Calculated properties

| Compound | Symmetry | Case | Method | Remark | Zero-field splitting D (spin-spin part only) [MHz] | Size of the zero-field splitting E (spin-spin part only) [MHz] |
|---|---|---|---|---|---|---|
| BN (boron nitride) | F4̄3m | O_N-Va_B complex, charge 0, spin 1, about C3v symmetry | PBEsol on HSE06 geometries | such values missed their lab check; not corrected for spin contamination | 3293 | 0.00 |
| 4H-SiC | P63mc | Sc on Si's site next to interstitial O, 4H polytype, charge +1, spin 1, on the quasi-cubic site of Si, about C1 symmetry | PBEsol on HSE06 geometries | such values missed their lab check; the ground state is unsure; not corrected for spin contamination | 1023 | 252 |
| monoclinic hafnium(IV) oxide | P2₁/c | C_O-Ca_Hf complex, charge 0, spin 1, on the O site with 3 Hf at a mean 2.08 Å, about C1 symmetry | HSE06 | such values missed their lab check; not corrected for spin contamination | 17224 | 164 |